Computed values

formula, symmetry, case, functional, remark, result
a-HfO2/a-InGa3Zn2O8 stack, -, Ga atom (bonded to 3 O at 1.80 to 1.95 Å and 1 N at 1.92 Å; bonded to the added N; 1.9 Å into the amorphous InGa3Zn2O8 from the interface) at an O vacancy with 2 N in place of 2 O beside it (charge +6; 0.5 Å into the amorphous InGa3Zn2O8 from the interface) in a stack, r2SCAN ΔSCF on HSE06 geometries, atoms' shifts narrowly missed their lab check; one small model of the interface; includes a wider rearrangement of the stack; an unsure alignment; atoms move off their sites; the defect has rebonded away from its first site, ΔBE(Ga 2p) vs. the interior mean of defect-free amorphous InGa3Zn2O8 0.55 eV
"hydroxylated α-cristobalite SiO2(101) (single silanols, 4.9 OH/nm²)", -, "V atom (in Cl2H2NV; bonded to N and 2 Cl, and to O of the surface) of the adsorbed product of the step O-VCl3* + NH3 → O-VCl2(NH2)* + HCl (earlier: VCl4 binds at O-H and loses Cl as HCl), surface coverage 0.61 nm⁻²", PBEsol ΔSCF on r2SCAN+rVV10 geometries, "its lab check passed, but had no case like this; its calibration, in a metal, may not carry over; the product may have lower forms; less sure, as electrons probably drifted into a level that the hole pulls down; about the mean of a spin-split line; less sure for a transition metal in a compound", "V 2p3/2 binding energy (referenced to the vacuum level of the adsorbate-free surface, calibrated to one measured line) 521.72 eV"
4H-silicon carbide, -, "(C_Si + Mg_Si) complex, 4H, q = -2, C1 defect symmetry", PBEsol at r2SCAN's lattice, -, average distance between the defect C atom and 2 neighboring C atoms 1.610 Å
"In–O cleavage reaction In(OH)2(H2O)–OSi(OH)3 + H2O2 in water (indium silicate cluster model, O–O bond unbroken)", -, "with 3 extra explicit water molecules and 1 M etchant, route where the new group first attaches to the metal", ωB97M-V/SMD//B3LYP-D4, "this method missed its lab check; a structure keeps a stray imaginary mode; includes the metal's uptake of water; the metal may hold too few waters; forms with a further bridge, which can be much lower, were left out", ΔG(isolated reactants → In–O cleavage TS4) at 25 °C 8.4 kJ mol⁻¹
interstitial Y in amorphous W36Si14N50, -, "inserted into the largest voids, then relaxed, average over sites", PBEsol on r2SCAN geometries, "not checked against measurements; a learned potential made the glass; an estimate, as the glass settled further at some sites", dissolution energy relative to bulk Y -3.02 eV
gaseous RuH(PF3)4, -, name: hydridotetrakis(trifluorophosphine)ruthenium, G0W0@ωB97X-D3(BJ)//ωB97X-D3(BJ), not checked against measurements, "binding energy of occupied level 1, counted from the highest, with levels of like energy grouped 8.0 eV; binding energy of occupied level 2, counted from the highest, with levels of like energy grouped 10.4 eV; binding energy of occupied level 3, counted from the highest, with levels of like energy grouped 10.6 eV; binding energy of occupied level 4, counted from the highest, with levels of like energy grouped 10.6 eV; binding energy of occupied level 5, counted from the highest, with levels of like energy grouped 10.9 eV; binding energy of occupied level 6, counted from the highest, with levels of like energy grouped 11.2 eV"
4H-SiC/SiO2 heterostructure formed on the polar faces, -, "added N atom (bonded to 1 C at 1.62 Å and 3 Si at 1.90 to 1.96 Å; 0.1 Å into the 4H-SiC from the interface at the Si face (0001) of 4H-SiC) at a C dangling bond (backed by three Si, a C adatom over a second-layer C) with N in place of the C (charge +2; 0.1 Å into the 4H-SiC from the interface at the Si face (0001) of 4H-SiC) in a stack", HSE06 ΔSCF, atoms' shifts narrowly missed their lab check; one small model of the interface, "N 1s CEBE (zero at EV of 4H-SiC, scale calibrated to one measured line) 399.21 eV"
amorphous In-Ga-O with In:Ga = 1:1, -, "O atom (bonded to 1 In and 2 Ga; 3.79 Å from the defect) at interstitial H (charge -1; as H on metal; nearest metals In at 1.8 Å, In at 2.2 Å, In at 2.5 Å, Ga at 3.0 Å and Ga at 3.2 Å)", DFT-r2SCAN, "not checked against measurements; a learned potential made the glass; usually not the lowest form at this charge; without the cell's charged background, about 0.2 eV higher per unit of positive charge; with the core hole its sign may differ", "O 1s binding energy shift without final-state effects, relative to the O average in the defect-free film 0.20 eV; O 1s binding energy shift without final-state effects, relative to the same atom in the absence of the defect -0.16 eV"
a single Ge adatom on bare TiC(100), -, -, transition-state theory on r2SCAN+rVV10, this method missed its lab check on barriers, site-to-site jump frequency per path along the easiest direction at 25 °C 6.9e+09 s⁻¹; site-to-site jump frequency per path along the easiest direction at 100 °C 2e+10 s⁻¹; site-to-site jump frequency per path along the easiest direction at 250 °C 6.6e+10 s⁻¹
the gas-phase oxidative addition Rh(hfac)(CO)2 + CH3CH2I → Rh(C2H5)(hfac)I(CO)2, -, hfac: hexafluoroacetylacetonate, r2SCAN-D4//ωB97X-D3(BJ), the same calculation in ωB97M-V missed its lab check on transition metals' reaction enthalpies, enthalpy change of the reaction at 298 K -27.4 kJ mol⁻¹
orthorhombic Hf0.5Zr0.5O2(100) on amorphous SiO2, -, added F atom (bonded to 1 Zr at 2.12 Å and 1 Hf at 2.12 Å with an angle of 122°; 0.4 Å into the orthorhombic Hf0.5Zr0.5O2 from the interface) at an O vacancy with added F (charge +1; 0.4 Å into the orthorhombic Hf0.5Zr0.5O2 from the interface) in a stack, r2SCAN ΔSCF on HSE06 geometries, atoms' shifts narrowly missed their lab check; one small model of the interface; the alloy is an ordered stand-in, "core-level F 1s binding energy (from the valence band maximum of orthorhombic Hf0.5Zr0.5O2, calibrated to one measured line) 683.16 eV"
CuAu-type In0.5Ga0.5As, -, "(Te_As + Vac_In) complex, In and Ga in alternate (001) planes (the real alloy is mostly random), charge -2, atom: Te with 2 Ga at 2.68 Å and 1 In at 2.81 Å, part of the defect", r2SCAN ΔSCF, "such values missed their lab check, which had only other elements; one k-point can split like atoms by about 0.3 eV", Te 3d XPS chemical shift vs. Te on the As site (q = +1) -0.99 eV; initial-state contribution to the Te 3d core-level shift relative to substitutional Te on the As site in charge state +1 -1.01 eV; final-state component of the Te 3d CLS (vs. Te_As with q = +1) 0.02 eV
arsenic-vacancy–oxygen complex near the interface of Al2O3-capped cation-terminated In0.5Ga0.5As(001), -, "In0.5Ga0.5As side, 2.0 Å from interface 1, i.e. the upper (001) face of In0.5Ga0.5As with cation termination meeting Al2O3", TASK, one site in one model; includes a wider rearrangement of the stack; the same calculation in HSE06 missed its lab check, energy of the +1/-1 transition level relative to the valence-band edge of In0.5Ga0.5As 0.81 eV
ordered Hf0.5Zr0.5O2, Pc, "(Al_Hf + N_O) complex, polar orthorhombic phase, Hf and Zr in alternate (001) planes, charge +3, spin 1/2, on the O site with 2 Hf and 1 Zr at a mean 2.11 Å, about C1 symmetry, nucleus: O with 1 Al at 1.89 Å, 1 Hf at 2.15 Å and 2 Zr at 2.23 to 2.28 Å, 2.61 Å from the atom with the most spin", r2SCAN on HSE06 geometries, -, nuclear quadrupole coupling constant of ¹⁷O -1.81 MHz; local spin population from Voronoi analysis 0.011 electrons
monoclinic (P21/c) HfO2 with Ho on 6.25% of the cation sites and compensating vacancies on 1.56% of the O sites, -, "stress-free, one quasi-random Hf30Ho2O63 cell", HSE06 on r2SCAN+rVV10 geometries, not checked against measurements, total energy difference with respect to the polar Pca2_1 polymorph -62.3 meV per formula unit
cubic PdCu, Pm-3m, "tensile loading in the [100] direction, uniaxial stress state", DFT-r2SCAN, not checked against measurements; in r2SCAN an instability sets in before the peak, nominal tensile strain at the stress maximum 7.5 %
amorphous In-Ga-O with In:Ga = 1:5, -, "O atom (bonded to 3 Ga at 1.85 to 1.90 Å), pristine, quenched model 5", HSE06 on r2SCAN geometries, such values missed their lab check; a learned potential made the glass, ¹⁷O C_Q 4.35 MHz
substitutional Ta on the Al site of the Σ9(221)[1-10] symmetric tilt grain boundary in CsCl-type NiAl, -, number of solute atoms per unit GB area = 1.35 nm⁻², DFT-r2SCAN, a lower structure may exist, "nearest-neighbour Ta–Ni spacing (minimum) 2.48 Å; nearest-neighbour Ta–Al spacing (minimum) 2.72 Å; Bader partial charge on the Ta solute 0.97 e; grain boundary expansion relative to the clean boundary, measured along the boundary normal 0.01 Å"
indium phosphide, -, "(Mg_In + Si_In) complex, charge 0, Cs symmetry, local vibrational mode: the 12th highest of 12 found about its light atoms, in a phonon gap", DFT-r2SCAN, "its lab check passed, but had no case like this; further local modes may be missing", vibrational frequency in the harmonic approximation 201 cm-1; harmonic frequency with the defect's ²⁸Si replaced by ³⁰Si 201 cm-1; harmonic wavenumber ν̃ of the ²⁶Mg-labelled defect (²⁶Mg replacing ²⁴Mg) 199 cm-1
CH3O* on Ru(10-15) at an acac precoverage of 1.8 nm⁻², -, "1.69 nm² cell, acac: acetylacetonate", RPBE//rev-vdW-DF2, the same calculation in rev-vdW-DF2 missed its lab check on clean surfaces, E_f [CH4(g)/H2O(g)/H2(g) reference] 0.73 eV
amorphous phase of In-Ga-Zn-O with 1:4:1 cation stoichiometry, -, "O atom (bonded to 3 Ga; 3.56 Å from the defect) at interstitial H (charge -1; as a hydroxyl; nearest metals Ga at 2.3 Å, Ga at 2.5 Å, Ga at 2.5 Å, Ga at 2.6 Å and Ga at 2.7 Å)", DFT-r2SCAN, "such values missed their lab check; a learned potential made the glass; it may ionize in a larger cell; metals trap two of the electrons, and in HSE06 such forms are almost never as stable as charge +1", ¹⁷O C_Q 5.98 MHz; quadrupolar asymmetry parameter ηQ 0.25
amorphous phase of In-Ga-Zn-O with 1:1:2 cation stoichiometry, -, "O atom (bonded to 3 In and 1 Zn; 2.87 Å from the defect) at interstitial H (charge +1; as a hydroxyl; nearest metals Zn at 2.4 Å, In at 2.6 Å, In at 2.7 Å, Zn at 2.9 Å and Zn at 3.0 Å)", DFT-r2SCAN, such values missed their lab check; a learned potential made the glass, ¹⁷O C_Q -2.23 MHz; quadrupolar asymmetry parameter ηQ 0.73
"hydrogenated amorphous silicon, with 10% H (modelled as H12Si108)", -, "reaction Si-H + H2S → Si-SH + H2 of one molecule with one Si-H bond, at one 1.49 Å bond picked for a low transition state, with the attacked Si bonded to 1 H and 3 Si, and the leaving H to 1 Si, before the molecule comes", r2SCAN+rVV10, a learned potential made the glass, net Bader charge of the silicon atom under attack 0.69 e; AIM charge on the departing hydrogen atom -0.62 e
interstitial H in amorphous In-Ga-Zn oxide (In:Ga:Zn = 3:1:1), -, "168-atom sample no. 8, Fermi level at the conduction band minimum, against ½H2", HISS, "a learned potential made the glass; the activation energy is too high, to judge by measurements", "E_form,min + E_mig (long-range), charge +1 0.19 eV"
zinc telluride, -, "As_Te, -1 charge state, 1 × 10²⁰ defects per cm³, excluding phonon scattering by free carriers", HSE06 (partly with r2SCAN force constants) + T-matrix and Boltzmann transport, the same calculation in r2SCAN missed its lab check on dopants that give free carriers; the defect's scattering is probably a little low, mean phonon scattering rate at 0.5 THz due solely to defect-induced IFC changes 0.0067 ns⁻¹; mean phonon scattering rate at 1 THz due solely to defect-induced IFC changes 0.28 ns⁻¹; mean phonon scattering rate at 1.5 THz due solely to defect-induced IFC changes 6.1 ns⁻¹; mean phonon scattering rate at 2 THz due solely to defect-induced IFC changes 10 ns⁻¹
amorphous phase of In-Ga-Zn-O with 2:1:2 cation stoichiometry, -, "Zn atom (bonded to 4 O; 3.13 Å from the defect) at interstitial H (charge -1; as a hydroxyl; nearest metals In at 2.6 Å, In at 2.6 Å, Zn at 2.8 Å, In at 2.9 Å and Zn at 3.1 Å)", DFT-r2SCAN, "not checked against measurements; a learned potential made the glass; it may ionize in a larger cell; metals trap two of the electrons, and in HSE06 such forms are almost never as stable as charge +1; without the cell's charged background, about 0.2 eV higher per unit of positive charge; with the core hole its sign may differ", "Zn 1s binding energy shift without final-state effects, relative to the Zn average in the defect-free film 0.04 eV; Zn 1s binding energy shift without final-state effects, relative to the same atom in the absence of the defect -0.25 eV"
amorphous Ta2O5 with an areal OH density of 4.7 groups/nm², -, "reaction O-H* + O-TiCl3* → (O)2TiCl2* + HCl (later ligand exchange; following O-H* + TiCl4 → O-TiCl3* + HCl; the grafted Ti is bonded to two O and one OH of the surface), 1.27 nm² slab cell", transition-state theory on ωB97M-V//r2SCAN+rVV10, r2SCAN+rVV10 missed its lab check on barriers; may be largely strain; one patch of a glass that a learned potential made, common logarithm of the reaction rate constant over the barrier (s⁻¹) at T = 100 °C 1.0; common logarithm of the reaction rate constant over the barrier (s⁻¹) at T = 200 °C 3.5; common logarithm of the reaction rate constant over the barrier (s⁻¹) at T = 300 °C 5.0; common logarithm of the reaction rate constant over the barrier (s⁻¹) at T = 400 °C 6.1
zircon (ZrSiO4), -, Pd_i, DFT-r2SCAN, -, Bader charge on Pd for defect charge state q = +4 1.40 e; Bader charge on Pd for defect charge state q = +3 1.14 e; Bader charge on Pd for defect charge state q = +1 0.47 e; Bader charge on Pd for defect charge state q = 0 -0.02 e; Bader charge on Pd for defect charge state q = -2 -0.71 e; Bader charge on Pd for defect charge state q = -3 -0.82 e
PH3 adsorbed on the clean Cu(110) surface, -, molecularly adsorbed at 0.93 per nm², vdW-DF2, -, shortest adsorbate–surface P–Cu distance 2.32 Å
bare Ta(110), -, "ordered monolayer of C6H6O (R-OH → RO* + ½ H2, R = phenyl), 4.35 molecules per nm², 2 per cell", rev-vdW-DF2, "this kind of calculation missed its lab check; such changes were mostly too negative; a ring has leant over, and binds through its carbons", coating-induced work function change -1.90 eV
silver diffusion in bulk body-centered cubic molybdenum, -, -, DFT-PBEsol, the same calculation in r2SCAN missed its lab check, "relative energy of substitutional Ag, referenced to the most stable Ag state there 0.00 eV; relative stability of the Ag_Mo–V_Mo pair (energy above the most stable Ag state there) 2.50 eV"
m-zirconium dioxide, -, "(Sc_Zr + H_i) complex, charge -1, spin 1/2, about C1 symmetry, nucleus: Zr with 7 O at 2.09 to 2.26 Å, 3.35 Å from the atom with the most spin", PBEsol on HSE06 geometries, "hardly checked against measurements for such a metal; this charge is never the stable one; much of the isotropic part may be the PAW potential's error; the isotropic part is numerically unsure by about 3 MHz; the orbital term is left out, and may be large; the isotropic part lacks core polarization", isotropic ⁹¹Zr HFCC 17.7 MHz